DFT results

We ran r²SCAN ΔSCF on r²SCAN+rVV10 geometries on a C atom (in a molecule with no bond to the surface; bonded to 3 H and C; one of 8 alike) of intact adsorbed Hf(NEt2)4 on SiO₂(101) (α-cristobalite, single SiOH: 4.9 nm⁻²) (surface coverage 0.61 nm⁻²) (remark: not checked against measurements; at best metastable, as a reacted form is lower) and found that its core-level C 1s binding-energy shift (relative to C bonded to 3 H and C in gaseous Hf(NEt2)4) is 0.28 eV, its initial-state part of the C 1s shift (relative to C bonded to 3 H and C in gaseous Hf(NEt2)4) is 0.72 eV and its final-state (screening) part of the C 1s shift (relative to C bonded to 3 H and C in gaseous Hf(NEt2)4) is -0.44 eV.

When a short-circuited metal-ferroelectric-metal capacitor of P4mm BaTiO₃(001) with LaO-terminated LaNiO₃(001) as the metal (film: 17 cation layers, termination: TiO₂, electrodes: LaNiO₃ (cubic perovskite) strained to the film, model: abrupt single-domain) is calculated with spin-polarized r²SCAN+rVV10 on geometries relaxed without spin (remark: the same calculation in r2SCAN+rVV10 missed its lab check; carriers spilled into the film in r2SCAN+rVV10, so barriers and fields reflect a pinned band edge, not the interface; includes any change in the interface's bonding), the Φ_n(P away from electrode) − Φ_n(P toward electrode) is 0.69 eV.

When a-In-Ga-Zn-O (In:Ga:Zn = 1:3:6) containing an H_i defect (charge state -1, H forms a hydroxyl on an O with two Zn neighbours (1.94, 2.07 Å) and one Ga (2.34 Å), nearest other O 1.92 Å from H) is calculated with DFT-r2SCAN (remark: a learned potential made the glass; this method's wavenumbers just missed their lab check), the harmonic O-H stretching frequency is 3475 cm-1, the O–H bond length is 0.979 angstrom and the Bader charge of H is 0.60 e.

When As on Al's site in α-Al2O3 (R-3c) (neutral, 1e20 defects/cm³, averaged over directions) is calculated with PBEsol (partly with r²SCAN force constants) + T-matrix and Boltzmann transport (remark: the same calculation in r2SCAN missed its lab check), the κ_L at 200 K is 46.0 W m⁻¹ K⁻¹, the κ_L at 400 K is 20.7 W m⁻¹ K⁻¹ and the κ_L at 600 K is 14.0 W m⁻¹ K⁻¹.

We ran LAK on r²SCAN geometries on an In atom (neighbours O at 2.07, 2.08, 2.11, 2.14 and 2.19 Å; nearest metal Ga at 3.14 Å; 5.97 Å from the defect) at an O vacancy holding one H (charge 0; as H on metal; the missing O was bonded to 1 In and 2 Ga; nearest metals In at 2.0 Å, Zn at 2.2 Å, In at 3.1 Å, Ga at 3.2 Å and Ga at 3.2 Å) in a-InGaZnO (In:Ga:Zn = 2:3:1) (remark: a learned potential made the glass; this form is never the stable one in HSE06) and found that its integrated s spin density within the atom's PAW sphere is 0.001 electrons, its p contribution to the atom's net spin in its projector augmented-wave (PAW) sphere is -0.002 electrons and its d contribution to the atomic spin moment inside the PAW sphere is -0.001 electrons.

When the F_O–B_Mg pair in B1 MgO (charge-state-specific ground-state geometry) is calculated with DFT-r2SCAN (remark: not checked against measurements), the lowest principal value of the force dipole tensor at defect charge q = 0 (positive when it dilates the crystal) is -1.6 eV, the second-largest principal component of the elastic dipole tensor for charge state 0 (positive if the defect expands the lattice) is 11.1 eV and the P_1 in the 0 charge state (elastic dipole principal values ordered P_1 ≥ P_2 ≥ P_3, positive for dilatation of the crystal) is 21.4 eV.

We ran r²SCAN-D4//ωB97X-D3(BJ) on the product complex of the gas-phase ligand exchange Rh(CH2CHCH2)3 + BH3 → RhH(CH2CHCH2)2 + BH2CH2CHCH2 (singlet) (remark: not checked against measurements) and found that its H − H(separated reactants) at 298 K is -110.5 kJ mol⁻¹.

We ran RPBE//rev-vdW-DF2 on TiCl₄(ad) + Al(N(CH₃)₂)2(ad) → TiCl₃(ad) + Al(N(CH₃)₂)2Cl(ad) on Al₃Ti(110) (Al-terminated) and found that its energy barrier measured from the isolated adsorbed reactants is 0.92 eV.

When an MFM capacitor of o-phase (Pca21) Hf₀.₅Zr₀.₅O₂ (001) with its NbN(001) top and bottom electrodes shorted (8 cation planes thick, ordered alloy, rock-salt NbN strained to fit the film, abrupt single-domain model, polarization counted from cubic fluorite, at the interface that the polarization points away from) is calculated with r²SCAN+rVV10 (remark: not checked against measurements; the electrode is strained by up to 6.6%; the film became distorted at an interface; the film reconstructed here), the areal density of contacts between hafnium in the film and nitrogen in the electrode is 3.8 per nm², the length of the shortest contact between hafnium in the film and nitrogen in the electrode is 2.53 angstrom, the mean interfacial bond length between film Hf and electrode N is 2.59 angstrom, the areal density of contacts between zirconium in the film and niobium in the electrode is 11.4 per nm², the length of the shortest contact between zirconium in the film and niobium in the electrode is 3.17 angstrom and the mean interfacial bond length between film Zr and electrode Nb is 3.40 angstrom.

We ran r²SCAN+rVV10//rev-vdW-DF2 on conversion of the ring species cyclo[CCH(O)CHCHCHCH₂]* to cyclo[CCH(O)CHCHCHCH]* with release of H* onto Rh(211) (remark: the same calculation in rev-vdW-DF2 missed its lab check; the slab's lower magnetic state isn't used) and found that its activation barrier relative to the adsorbed reactant is 0.78 eV.

When C₂H₄ on TiN(111) capped by 1 ML O in the N lattice sites of the next layer (not dissociated, surface concentration 1.08E14 cm-2) is calculated with rev-vdW-DF2 (remark: not checked against measurements; an idealized termination), the ΔE_ads (negative means binding) is -0.18 eV.

When the aqueous cleavage of the Si-N bond of Si(NH2)3-NH2 (a cluster model of silicon nitride) by OH⁻ (3 further explicit waters, etchant at 1 mol/L, associative path) is calculated with ωB97M-V/SMD//B3LYP-D4 (remark: this method missed its lab check; the change with temperature is unreliable; ωB97M-V's Si-N barriers are far below those from measured etch rates), the Gibbs free energy of activation ΔG‡ at 80 °C for the greatest climb from the reactants or any previously reached minimum is 81.6 kJ mol⁻¹ and the per-bond log10 TST rate (rate in s⁻¹) for 1 M etchant at T = 80 °C is 0.8.

We ran optB88-vdW//rev-vdW-DF2 on the reaction AlH(CH3)2* → Al(CH3)2* + H* on Al-terminated θ-CuAl2(001) precovered with 2.2 acac per nm² (1.83 nm² cell, acac: acetylacetonate) (remark: the same calculation in rev-vdW-DF2 missed its lab check on clean surfaces' barriers; the surface itself rearranges; the layer has a lower arrangement that the search missed; counts from the reactant's rearranged layer) and found that its reverse activation barrier from the separately adsorbed products is 0.61 eV.

When the band of the symmetric N-H stretch of hydrogen-bonded NH2 bonded to Hf and Si (one mode per cell) at the reacting site before the step N-HfCl3* + NH3 → N-HfCl2(NH2)* + HCl (earlier: HfCl4 binds at N-H and loses Cl as HCl) on β-phase Si₃N₄ (0001) surface with areal densities of 6.0 NH₂/nm² and 6.0 NH/nm² (cell area 1.5 nm²) is calculated with rev-vdW-DF2, the d_avg of the bonds involved in the stretching mode is 1.031 angstrom.

We ran B3LYP-D4/C-PCM on the second transition state in the aqueous cleavage of the Si-O bond of Si(OH)2-O in the ring Si(OH)2O(SiH2O)2 (a cluster model of strained SiO2) by acid hydrolysis with H3O⁺ (3 further explicit waters, etchant at 1 mol/L, associative path; at this point: H transfer) and found that its Si–O distance to the leaving group is 1.885 angstrom and its imaginary frequency (absolute value) is 558 cm-1.

When the reaction NH2* + H* → NH3(g) (recombinative desorption) at two neighbouring top atoms (Ga-NH2 and Ga-H) on otherwise H-terminated GaN(0001) under −3.0% in-plane strain (0.75 ML H coverage, 0.99 nm² surface cell) is calculated with transition-state theory on HSE06-D3(BJ)//r²SCAN+rVV10 (remark: r2SCAN+rVV10 missed its lab check on barriers; the products lie above the transition state; the surface rearranged as it relaxed), the log10 of the rate constant in s⁻¹ at 700 °C is 4.6, the log10 of the rate constant in s⁻¹ at 900 °C is 6.2 and the log10 of the rate constant in s⁻¹ at 1100 °C is 7.3.

We ran optB86b-vdW on monolayer PtSe2 on a polar monolayer of CuInP2Se6 (√3×√3 on 1×1 cells, rotated by 30°, the polar layer strained to fit, the polar layer's dipole away from PtSe2, which lies on its side without the Cu) (remark: not checked against measurements) and found that its valence band maximum with respect to the top-surface vacuum level is -5.740 eV and its vacuum-aligned CBM (top-side vacuum reference) is -5.001 eV.

When the band of the Si-H stretch of SiH2 bonded to two Ge (the lower in wavenumber of 2 such; one mode per cell) at the reacting site before the step Cl* + H* → HCl(g) (with both atoms from the first of two neighbouring top atoms that aren't dimerised (SiH-Cl and SiH-H); each site atom also has an outer H) on otherwise H-covered Ge(001)-2×1, with its top layer of Si (cell area 2.6 nm²) is calculated with rev-vdW-DF2, the d_avg of the bonds involved in the stretching mode is 1.505 angstrom.

We ran PBE0-D3(BJ)//ωB97X-D3(BJ) on gaseous SeMe(SH) (name: methyl(sulfanyl)selenium) (remark: not checked against measurements) and found that its IE_v is 8.81 eV, its adiabatic ionisation energy is 8.14 eV, its adiabatic electron affinity is 0.67 eV and its VDE (anion) is 1.99 eV.

When the reaction Si(CH3)(N(C(CH3)(NCH3))(CH3))* → Me-amd* + SiCH3* on Cu(111) (Me-amd: N,N'-dimethylacetamidinate) is calculated with rev-vdW-DF2 (remark: not checked against measurements), the energy change of the surface reaction, each species adsorbed on its own is 0.28 eV.

When a Si atom (bonded to 4 O at 1.59 to 1.65 Å; 5.0 Å into the amorphous SiO2 from the interface) in a stack of amorphous SiO2 on β-Ga2O3(001) is calculated with HSE06 ΔSCF (remark: atoms' shifts narrowly missed their lab check; one small model of the interface; the frozen core made Si's shifts 12% too large in test molecules), the Si 2p binding energy shift relative to the average inside the amorphous SiO₂ is 0.13 eV.

We ran r²SCAN+rVV10 on wurtzite-structure AlN containing 12.5 at.% strontium and 12.5 at.% titanium relative to total cations (fully relaxed, single Al₃₆Sr₆Ti₆N₄₈ SQS, single domain) (remark: this method missed its lab check) and found that its piezoelectric charge constant d33 is 6.6 pm/V, its piezoelectric charge constant d31 is -2.7 pm/V, its piezoelectric charge constant d15 is -3.9 pm/V and its piezoelectric strain coefficient d33,f of a laterally clamped film, along c is 4.52 pm/V.

We ran rev-vdW-DF2 on the elementary step *H₂O + *I → *HI + *OH on the Si-terminated RhSi(011) surface (MnP structure, b < a < c) (remark: the saddle is mainly another motion than the bond's breaking) and found that its d(O–H) at the transition state for the bond being cleaved is 1.94 angstrom, its forming H-I bond distance at the TS is 1.66 angstrom, its magnitude of the TS imaginary frequency with the slab atoms held fixed is 17 cm-1, its transition-state net Bader charge of the adsorbate is -0.74 e and its ΔE_ZPE‡ for the forward reaction is -0.13 eV.

When a slab model of the antipolar orthorhombic Pbca ZrO₂ (210) surface (free-standing, 5 cation layers) (hkl relative to a 10.1 Å × 5.3 Å × 5.1 Å cell, unpassivated) is calculated with r²SCAN+rVV10 (remark: not checked against measurements), the surface stress f along the 5.08 Å cell axis (f > 0 for tension) is -1.69 N/m, the transverse surface stress (90° to the 5.08 Å cell axis, tensile > 0) is 3.53 N/m and the absolute shear surface stress along the 5.08 Å lattice vector is 0.00 N/m.

When the reaction Si-F + HCl → Si-Cl + HF of one molecule with one Si-F bond in amorphous silicon oxyfluoride (SiOF) whose F atomic fraction is 7% (represented by Si₃₆F₈O₆₈) (one representative scissile bond of 1.57 Å, first coordination shells: 1 F and 3 O around the attacked Si, 1 Si around the leaving F) is calculated with r²SCAN+rVV10 (remark: barely checked against measurements; the glass is a bond-switching model; probably about 0.2 eV too low, to judge by coupled cluster on molecules), the transition state energy E_TS (referenced to the free gas and pristine glass) is 1.52 eV and the E_act with respect to the molecule's most favorable state next to the bond is 1.94 eV.

We ran RPBE-D3//r²SCAN+rVV10 on NH3 adsorbed on amorphous Ta2O5 with 4.7 OH per nm² (coverage 0.79 per nm², intact) (remark: not checked against measurements; one small patch, and a learned potential made the glass; the surface is metastable, as it has a lower form) and found that its ΔE_ads (negative means binding) is -0.96 eV.

When gaseous SiMeI3⁺ (doublet, rearranged, cation of: triiodo(methyl)silane) is calculated with ωB97X-D3(BJ), the internuclear separation R(Si–C) is 1.835 angstrom and the shortest Si–I interatomic distance is 2.349 angstrom.

When an O atom (neighbours Ga at 1.87 Å (which has 5 O), Zn at 1.94 Å (4 O), In at 2.19 Å (6 O)) in amorphous In-Ga-Zn oxide (In:Ga:Zn = 2:2:1) (defect-free, quenched sample 4, 1 eV broadening, energy scale calibrated to ZnO's measured peak) is calculated with r²SCAN with half a core hole (remark: such values missed their lab check; a learned potential made the glass), the rising-edge energy at 0.25 Mb in the O K-edge absorption spectrum is 531.37 eV, the normalized first moment of the O K-edge XAS spectrum over 528–548 eV is 538.60 eV, the position of the 1st of 2 absorption peaks at the O K edge is 535.3 eV and the energy of the 2nd of 2 peaks in the O K-edge XANES is 538.8 eV.

When Nb(CH2)(CH3) adsorbed on Si-terminated NbSi2(10-12) is calculated with optB88-vdW//rev-vdW-DF2 (remark: the same calculation in rev-vdW-DF2 missed its lab check), the ΔE_f (vs. Nb(s), CH₄(g), H₂(g)) is 0.86 eV.

When an O atom (bonded to 2 In, 1 Ga and 1 Zn; to 2 In and 1 Zn without the defect; 3.08 Å from the defect) at an O vacancy (charge +2; the missing O was bonded to 4 In; nearest metals In at 2.3 Å, In at 2.3 Å, In at 2.6 Å, In at 2.6 Å and In at 3.3 Å) in amorphous In-Ga-Zn oxide (In:Ga:Zn = 4:2:3) is calculated with DFT-r2SCAN (remark: such values missed their lab check; a learned potential made the glass), the C_Q(¹⁷O) is 2.05 MHz and the quadrupole asymmetry parameter η is 0.86.

We ran r²SCAN+rVV10 on zinc blende AlN with Mg on 2.08% of the cation sites and O on 2.08% of the anion sites (stress-free, one quasi-random Al47MgN47O cell) and found that its O effective coordination number is 3.8 and its mean bond length at O sites is 1.926 angstrom.

When CH₃C(O)NCH* + O* → CH₃C(O)NC* + OH* on Ru(0001) is calculated with r²SCAN+rVV10//rev-vdW-DF2 (remark: the same calculation in rev-vdW-DF2 missed its lab check), the energy barrier measured from the isolated adsorbed reactants is 1.82 eV.